Calculated properties

Q: What does r2SCAN-D4/SMD//B3LYP-D4 with no outer waters give for the aqueous conversion of [La(C3H2O4)(H2O)8]⁺ (capped square antiprismatic, singlet, ligand bound by 1 carboxyl O) to [La(C3H2O4)(H2O)6]⁺ (square antiprismatic, singlet, ligand bound by 2 carboxyl O) (balanced by liquid water; ligand, in any protonation state: malonate) (remark: not checked against measurements)?
A: The ΔG° at 25 °C is -3.4 kJ/mol.

Task: estimate the r2SCAN-D4/SMD//B3LYP-D4 with no outer waters result for the aqueous conversion of [Fe(C2H3O3)(H2O)4]²⁺ (octahedral, sextet, ligand bound by 1 alcohol O and 1 carboxyl O, protonated at carboxyl O) to [Fe(C2H4O3)(OH)(H2O)4]²⁺ (octahedral, sextet, ligand bound by 1 carboxyl O, protonated at alcohol O and carboxyl O) (balanced by liquid water; ligand, in any protonation state: glycolate) (remark: not checked against measurements).
Answer: ΔG° at 25 °C 15.7 kJ/mol

Q: What does PBE0-D3(BJ)/SMD//B3LYP-D4 with no outer waters give for the aqueous conversion of [Zn(C2O4)(OH)(H2O)2]⁻ (distorted trigonal bipyramidal, singlet, ligand bound by 2 carboxyl O) to [Zn(C2O4)(OH)(H2O)3]⁻ (octahedral, singlet, ligand bound by 2 carboxyl O) (balanced by liquid water; ligand, in any protonation state: oxalate) (remark: not checked against measurements)?
A: The ΔG° at 25 °C is 15.5 kJ/mol.

Task: estimate the r2SCAN-D4/SMD//B3LYP-D4 with no outer waters result for the aqueous conversion of [Ni(NO3)(OH)(H2O)4] (octahedral, triplet, ligand bound by 1 O) to [Ni(NO3)(OH)(H2O)3] (square pyramidal, triplet, ligand bound by 1 O) (balanced by liquid water; ligand, in any protonation state: nitrate) (remark: not checked against measurements).
Answer: ΔG° at 25 °C 14.2 kJ/mol

Q: What does LC-ωPBE-D3(BJ)/SMD//B3LYP-D4 with no outer waters give for the aqueous conversion of [CeF3(H2O)3] (distorted octahedral, doublet) to [CeF3(H2O)4] (pentagonal bipyramidal, doublet) (balanced by liquid water) (remark: not checked against measurements)?
A: The ΔG° at 25 °C is 10.4 kJ/mol.

Q: What does ωB97M-V/SMD//B3LYP-D4 with no outer waters give for the aqueous conversion of [Ca(H2O)9]²⁺ (tricapped trigonal prismatic, singlet) to [Ca(H2O)7]²⁺ (pentagonal bipyramidal, singlet) (balanced by liquid water) (remark: not checked against measurements)?
A: The ΔG° at 25 °C is -15.8 kJ/mol.

Task: estimate the PBE0-D3(BJ)/SMD//B3LYP-D4 with no outer waters result for the aqueous conversion of [Sc(C2H6O7P2)(H2O)5]⁺ (capped trigonal prismatic, singlet, ligand bound by 2 phosphoryl O, protonated at alcohol O and phosphoryl O ×2) to [Sc(C2H6O7P2)(H2O)4]⁺ (octahedral, singlet, ligand bound by 2 phosphoryl O, protonated at alcohol O and phosphoryl O ×2) (balanced by liquid water; ligand, in any protonation state: 1-hydroxyethane-1,1-diphosphonate) (remark: not checked against measurements).
Answer: ΔG° at 25 °C -8.3 kJ/mol

Q: What does r2SCAN-D4/SMD//B3LYP-D4 with no outer waters give for the aqueous conversion of [MoCl3(OH)2(H2O)]⁻ (octahedral, triplet) to [MoOCl3(H2O)2]⁻ (octahedral, singlet) (balanced by liquid water) (remark: not checked against measurements)?
A: The ΔG° at 25 °C is 43.1 kJ/mol.